Simulation summary

Compound & Space group & Case & Method & Remark & Result \\
\hline
α-quartz silica & P3$_{2}$21, no. 154 & Al–F complex (Al$_{Si}$–F$_{i}$), spin state with total moment 0 μB for defect charge 0 and 1 μB for defect charge -1 & DD-r2SCAN & the same atoms are lower as another defect & mass-weighted displacement ΔQ between the charge states (0/-1) 10.32 amu^½ Å; largest displacement of an atom between the charge states (0/-1) 1.92 Å \\
monoclinic ZrO2 & P21/c & Pb on Zr's site, net spin 0 μB at charge 0 and 1 μB at charge -1 & DFT-r2SCAN & one charge is never the lowest (negative U) & mass-weighted displacement ΔQ between the charge states (0/-1) 1.64 amu^½ Å; largest displacement of an atom between the charge states (0/-1) 0.14 Å \\
rhombohedral lanthanum aluminate & R$\bar{3}$c, no. 167 & N substitutional on O (N$_{O}$), net spin moment: 1 μB for charge +2, 2 μB for charge +1, metastable defect configuration for charge +1 & HISS & one charge is never the lowest (negative U) & mass-weighted displacement ΔQ between the charge states (+2/+1) 4.62 amu^½ Å; largest displacement of an atom between the charge states (+2/+1) 0.43 Å \\
BN & F-43m & vanadium (V, which isn't a vacancy) on B's site, net spin 2 μB at charge 0 and 3 μB at charge -1 & DFT-HSE06 & - & mass-weighted displacement ΔQ between the charge states (0/-1) 0.71 amu^½ Å; largest displacement of an atom between the charge states (0/-1) 0.09 Å \\